F adsorbed on clean Ir(100), coverage 27.2 nm⁻², 1.18 nm² surface cell / r2SCAN+rVV10 (remark: a rebuilt layer, which a real surface needn't reach; from a provisional projection) / back-bond strength as mean ICOHP before modification, Ir–Ir bonds that stay intact at surface Ir bonding to 1 added F: -1.45 eV / post-modification mean ICOHP of surviving Ir-Ir back bonds at surface Ir bonded to 1 added F: -1.50 eV